We ran HSE on YSc4In2N7 [C2/m] and found that its computed largest energy gap near the Fermi level is 1.938 eV and its computed highest occupied to lowest unoccupied eigenvalue gap is 1.938 eV. We ran GGA-PBEsol on the (001) surface plane of GeSi5 [P2/c] (4.1 Å slab, dangling bonds saturated with H) and found that its valence band maximum below the vacuum level is 5.7 eV. We ran HSE on the (110) surface plane of fergusonite LaNbO4 [C2/c] (4.9 Å thin film) and found that its mean nearest-neighbour distance is 1.907 Å, its geometric slab thickness excluding atomic radii is 4.553 Å and its shortest interatomic distance is 1.813 Å. When a neutral vacant tin site in Ti5In2Sn [I4/mmm] (calculated in a cell of 40 atoms) is calculated with r²SCAN, the DOS near EF (about ±0.4 eV) is 1.038 states/eV per atom. We ran HSE on the (11-20) surface plane of PtSbSe [P3m1] (3.9 Å thin film) (remark: doubtful) and found that its WF is 5.0 eV. When the (110) surface plane of UCo [I213] (13.2 Å thin film) is calculated with r²SCAN, the WF is 3.4 eV. When indium at the germanium position in SnGeSi6 [Pmm2] (on 1 of 4 sublattice sites) is calculated with r²SCAN, the a is 3.986 Å, the b is 3.951 Å, the cell parameter along the c axis is 11.36 Å, the mean dopant-site bond length (CN = 4) is 2.555 Å and the relative change in mean atomic volume is 1.481 %. We ran PET-OMAD-S (machine-learned potential) on Sc10SnSiSe8 [P4/m] and found that its volume is 20 Å³ per atom. We ran HSE on a neutral Rh vacancy (9-fold site) in Ce4Rh12Si [Im-3m] (34-atom cell) and found that its DOS near EF (about ±0.4 eV) is 0.611 states/eV per atom. When V2W5C2N5 [P3m1] is calculated with PET-MAD-S 1.6 (machine-learned potential), the modulus of rigidity (Hill average) is 174.9 GPa, the isotropic Young's modulus in the Voigt–Reuss–Hill (VRH) scheme is 441.8 GPa, the stiffness matrix element C11 is 532.7 GPa, the stiffness matrix element C12 is 179.3 GPa, the stiffness matrix element C13 is 174.3 GPa and the stiffness matrix element C33 is 691.7 GPa. We ran PET-OMat-S (machine-learned potential) on BaMgAg2In2 [P-3m1] and found that its heat of formation is -0.3 eV/atom. When Zn4Sb3PI4 [Cm] is calculated with r2SCAN+D3(BJ), the photon energy at which the absorption coefficient reaches 10 μm⁻¹ is 2.356 eV, the optical reflectivity at a wavelength of 589 nm is 27.76 %, the refractive index at 589 nm is 3.211, the optical constant k at λ = 589 nm is 0.215, the refractive index at 193 nm is 1.315 and the optical constant k at λ = 193 nm is 1.755. We ran r2SCAN+D3(BJ) on aluminum at the cadmium position in Ca2CdAsSb [Cmc21] (on 1 of 6 sublattice sites) (remark: doubtful) and found that its ΔE_sub is 0.6 eV. When Mg substituting for Ag in La5Ag2Sb [I4/mcm] (1 in 8) is calculated with r²SCAN, the ΔE_sub is 0.6 eV. When the (110) surface plane of Sc5Al3 [P4/mmm] (4.4 Å thin film) is calculated with DFT-LDA (remark: doubtful: it includes the strain energy of another functional's geometry), the γ_surf is 1.5 J m-2. We ran r²SCAN on a neutral vacant molybdenum site in WMo2CrN4 [P-6m2] (calculated in a cell of 32 atoms) and found that its DOS near EF (about ±0.4 eV) is 0.503 states/eV per atom. When a sheet of SrI2 [R-3m] (1 layer) is calculated with DFT-LDA, the valence band maximum below the vacuum level is 7.0 eV. We ran GGA-PBEsol on a neutral vacant platinum site (next to 2 Ag and 10 Pt) in Pt13Ag3 [P-6m2] (calculated in a cell of 48 atoms) and found that its DOS near EF (about ±0.4 eV) is 1.093 states/eV per atom. When the (010) surface plane of K2PbSn2Se4 [C2/m] (8.3 Å thin film) is calculated with GGA-PBEsol, the valence band maximum below the vacuum level is 4.0 eV. When silver at the rhodium position in NbRh [P4/mmm] (on 1 of 16 sublattice sites) is calculated with N12, the DOS near EF (about ±0.4 eV) is 0.867 states/eV per atom. When BaAgSbSe3 [P21/m] is calculated with DD-PBE0, the computed largest energy gap near the Fermi level is 1.142 eV and the computed highest occupied to lowest unoccupied eigenvalue gap is 1.142 eV. We ran r2SCAN+rVV10 on germanium at the silicon position in Y2Cr2CSi2 [C2/m] (on 1 of 8 sublattice sites) (remark: doubtful: it includes the strain energy of another functional's geometry) and found that its ΔE_sub is 0.1 eV. When Ga3Al2N2Sb2P [Cm] is calculated with PET-OMat-S (machine-learned potential), the volume is 19 Å³ per atom. When a neutral Sn vacancy (site 1 of 3) in LaTa6Sn6 [P6/mmm] (26-atom cell, from the pure elements) is calculated with MACE-MPA-0 (machine-learned potential), the formation energy is 2.9 eV. When Sn3PtS7Se [Cm] is calculated with r²SCAN, the a is 12.62 Å, the b is 7.440 Å and the cell parameter along the c axis is 7.277 Å. When the (0001) surface plane of MgNi2Cu3 [R-3m] (6.3 Å thin film) is calculated with GGA-PBEsol (remark: doubtful), the DOS near EF (about ±0.2 eV) is 0.606 states/eV per atom. When TiNb5Ge2 [Amm2] is calculated with BEEF-vdW, the computed Eg is 0.0 eV. When Y substituting for Bi in Bi2O2Te [I4/mmm] (1 in 10) is calculated with HSE, the DOS near EF (about ±0.4 eV) is 0.012 states/eV per atom. When the (11-20) surface plane of InNiO3 [R3c] (10.4 Å thin film) is calculated with r2SCAN+rVV10, the maximum local spin moment is 1.051 μB. When HfCrRuAl [F-43m] is calculated with GGA-PBEsol (remark: doubtful: the moment doesn't fit the electron count, so bands are partly filled on this k-mesh), the maximum local spin moment is 2.807 μB. When the (010) surface of LuB2C [Pbam] (13.5 Å film) is calculated with r2SCAN+D4, the DOS near EF (about ±0.2 eV) is 0.219 states/eV per atom. We ran HSE on the (10-10) surface plane of MgZn2F6 [P-31m] (17.7 Å thin film) and found that its mean nearest-neighbour distance is 1.997 Å, its geometric slab thickness excluding atomic radii is 16.38 Å and its shortest interatomic distance is 1.884 Å.